DFT results

r²SCAN run on monoclinic gallium sesquioxide, Ag atom occupying a Ga lattice site, Wyckoff position 4i, 6-fold coordinated by O, average bond length 2.00 Å (remark: this charge state isn't settled) finished: distance from the Ag atom to its nearest neighbour, O (charge -1) = 2.07 Å, displacement of the Ag atom from the lattice site (charge -1) = 0.04 Å, distance from the Ag atom to its nearest neighbour, O (charge -2) = 2.21 Å, displacement of the Ag atom from the lattice site (charge -2) = 0.41 Å